Simulation summary

We ran HSE06 on Zr3IrGa5 [P-62m] and found that its formation energy per atom is -0.8 eV per atom.